{"formula": "Pt3Ni", "sg": "R-3m", "case": "(11-20) surface, 6.8 Å film", "xc": "r²SCAN", "work function [eV]": 4.9}
{"formula": "zirconium germanide Zr₃Ge₂", "sg": "P4/mbm", "case": "substitutional Hf on the Zr site (4-fold site), 1 out of 18", "xc": "HSE06", "density of states within about 0.4 eV of the Fermi level [states/eV per atom]": 0.577}
{"formula": "intermetallic ScPd₂In₂", "sg": "P3̄m1", "xc": "PBEsol", "volume [Å³ per atom]": 19}
{"formula": "Y6In2C", "sg": "Fm-3m", "case": "Si substituting for C, 1 in 4", "xc": "HSE06", "density of states within about 0.4 eV of the Fermi level [states/eV per atom]": 0.618}
{"formula": "tungsten molybdenum nitride WMo₅N₃", "sg": "P3m1", "case": "neutral W-site vacancy, 36-site supercell", "xc": "HISS", "density of states within about 0.4 eV of the Fermi level [states/eV per atom]": 0.384}
{"formula": "manganese rhodium antimonide MnRh₂Sb", "sg": "I4/mmm", "case": "(100) surface, film thickness 4.1 Å", "xc": "r²SCAN", "work function [eV]": 4.3}
{"formula": "AsBa₂PRu₂", "sg": "Imma", "xc": "HSE06", "energy of formation [eV per atom]": -0.9}
{"formula": "intermetallic Mg₈In", "sg": "I4/mmm", "case": "neutral O interstitial defect, 27-site supercell", "xc": "r2SCAN+D3(BJ)", "density of states within about 0.4 eV of the Fermi level [states/eV per atom]": 0.372}
{"formula": "intermetallic MgZr₉In₂", "sg": "P4/mmm", "case": "neutral N interstitial defect, relative to the pure elements, supercell of 24 atoms", "xc": "r²SCAN", "defect formation energy [eV]": -3.5}
{"formula": "intermetallic Ba₂SrPd₄Bi₃", "sg": "C222", "case": "substitutional Pb on the Bi site (5-fold site), 1 out of 9", "xc": "mBEEF", "remark": "doubtful: it includes the strain energy of another functional's geometry", "substitution energy [eV]": 0.4}
{"formula": "RuRh2Ga3", "sg": "P-3m1", "case": "Au substituting for Ru, 16.7% Au", "xc": "PBEsol", "density of states within about 0.4 eV of the Fermi level [states/eV per atom]": 0.247}
{"formula": "ordered InP₀.₇₅Sb₀.₂₅", "sg": "P1", "case": "neutral In-site vacancy (site 1 of 4), relative to the pure elements, supercell of 32 atoms", "xc": "r²SCAN", "defect formation energy [eV]": 2.5}
{"formula": "strontium palladium copper arsenide Sr₂PdCuAs₄", "sg": "Amm2", "xc": "PET-OMAD-S (machine-learned potential)", "bulk modulus [GPa]": 71}
{"formula": "rubidium copper telluride RbCuTe₃", "sg": "C2/c", "case": "(001) surface, film thickness 15.4 Å", "xc": "HSE06", "remark": "doubtful: it includes the strain energy of another functional's geometry", "surface energy [J/m²]": 0.2}
{"formula": "CaSb2O4", "sg": "C2/m", "case": "neutral Li interstitial, 28-atom cell", "xc": "DD-PBE0", "theoretical widest gap near the Fermi level [eV]": 2.423, "theoretical gap between filled and empty levels [eV]": 1.363, "net spin moment of the cell [μB]": 1, "largest spin moment on one atom [μB]": 0.070}
{"formula": "AuTeH", "sg": "P-1", "case": "Bi substituting for Te, 1 in 12", "xc": "optB88-vdW", "substitution energy [eV]": 0.7}